Computed values

1. ordered Hf0.5Ti0.5O2 (space group Pmn21), (100) slab, 7.8 Å thick film: PBE surface energy 0.46 J/m2
2. WRuO4 (tungsten ruthenium oxide) (space group Cmmm), (100) slab, 6.8 Å thick film: PBE surface energy 1.08 J/m2
3. sodium telluride (Na2Te) (space group Fm-3m), (110) slab, 7.8 Å thick film: PBE surface energy 0.27 J/m2
4. ordered Ga0.5Al0.5Sb (space group R3m), (11-20) slab, 8.8 Å thick film: LDA surface energy 0.68 J/m2
5. Ti2NbN3 (titanium niobium nitride) (space group I4/mmm), (001) slab, 19.2 Å thick film: r2SCAN (remark: doubtful: it includes the strain energy of another functional's geometry) surface energy 1.49 J/m2
6. ordered Cd0.5Zn0.5S (space group P3m1), (11-20) slab, 7.9 Å thick film: PBE+D3(BJ) (remark: doubtful: it includes the strain energy of another functional's geometry) surface energy 0.51 J/m2
7. ordered W0.5Mo0.5B2 (space group R3m), (11-20) slab, 4.5 Å thick film: PBEsol surface energy 3.28 J/m2
8. niobium phosphide (NbP) (space group I41md), (100) slab, 8.4 Å thick film: PBE surface energy 2.69 J/m2